Within r2SCAN meta-GGA, hexagonal lithium iodate is found to have a bulk modulus divided by modulus of rigidity of 1.52, a longitudinal sound velocity of 3.88 km s⁻¹, a speed of sound (transverse waves) of 2.30 km s⁻¹, a mean sound speed of 2.54 km s⁻¹, a characteristic Debye temperature Θ of 319 K and a theoretical minimum κL of 0.84 W/m-K. As measured, LiIO3 (P63) has a longitudinal speed of sound of 3.864 km/s (hexagonal, 298 K, Hill average of single-crystal elastic constants), a transverse speed of sound of 2.24 km/s (hexagonal, 298 K, Hill average of measured adiabatic single-crystal elastic constants) and a Debye temperature of 311.2 K (hexagonal, 298 K, from elastic constants, Hill average of single-crystal elastic constants).